DFT results

Formula; Space group; Case; experiment; Theory; Calculated band gap [eV]
(10-10) ScCo2 surface; P63/mmc, hexagonal; 4.1 Å thick layer; bulk ScCo2 (MgCu2 type, Fd-3m): band gap 0 eV (a metal, no gap); hybrid DFT (HSE06); 0.0
tetragonal bismuth oxybromide; -; -; band gap 2.75 eV; HSE06+D3; 3.2
WCo3; Pmmn; -; -; PBEsol+DMFT; 0.0
Ta3Nb8; C2/m; (001) surface, 6.2 Å film; -; hybrid DFT (HSE06); 0.0
FeCo4Al5; P4/mmm; (110) surface, 4.0 Å film; -; DFT-PBEsol; 0.0
(001) Ba4PdAu surface; C2/c, monoclinic; 9.5 Å thick layer; -; optB88-vdW; 0.0
(10-11) IrCo surface; R-3m, rhombohedral; 6.8 Å thick layer; -; DFT (r2SCAN); 0.0
(010) SrY2Te4 surface; Cmcm, orthorhombic; 14.2 Å thick layer; -; DFT-PBEsol; 0.0
MgRu2Al3; P4/mmm; -; -; HISS; 0.0
Sr2TeBr2; P-3m1, trigonal; -; -; hybrid DFT (HSE06); 3.7
MgSc5Ir4; P4/mmm; (110) surface, 4.4 Å film; -; HISS; 0.0
PtNi2Sn4; R-3m, rhombohedral; -; -; hybrid DFT (HSE06); 0.0